silver zinc tin sulfide (I-4), P = 8 GPa / PET-OMAD-S (machine-learned potential) / lowest zone-center optical phonon frequency (negative if imaginary): -30.12 1/cm
cadmium zinc selenide Cd3ZnSe4 (I-42m) / HSE06 / formation enthalpy: -0.79 eV per atom
intermetallic Ti4CoAg (P4/mmm) / SevenNet-l3i5 (machine-learned potential) / formation enthalpy: -0.23 eV per atom
intermetallic Ti2Co2Cu (Immm) / HSE12s / calculated electronic band gap: 0.00 eV
intermetallic ZrAu (P4/mmm), in the unit cell of TiAu / r2SCAN / basal-plane resistivity scaling figure of merit (ρ0λ): 5.421 10⁻¹⁶ Ω m² / out-of-plane (c-axis) ρλ product: 7.416 10⁻¹⁶ Ω m²
intermetallic Ta3Nb5Au2 (Amm2) / LDA (remark: doubtful: it includes the strain energy of another functional's geometry) / formation enthalpy: -0.06 eV per atom
Al3BP3Sb (P3m1) / PBEsol / lowest zone-center optical phonon frequency (negative if imaginary): 43.06 1/cm
intermetallic ScPt2Cd (I-4m2), in the unit cell of ScPt2In / r2SCAN / average nearest-neighbor distance: 2.824 Å / mean Cd-site bond distance (CN = 12): 2.911 Å
Pb4CaTe5 (I4/mmm) / PBEsol / Debye temperature from elastic wave velocities: 190.1 K
Cd6Te5Se (Cm) / HSE06 / calculated electronic band gap: 1.35 eV
cesium indium sulfide CsInS2 (I-4m2) / r2SCAN / average volume per atom: 29.6 A^3/atom
intermetallic Ta3Nb2Zn (P4/mmm) / SevenNet-l3i5 (machine-learned potential) / lowest zone-center optical phonon frequency (negative if imaginary): 62.00 1/cm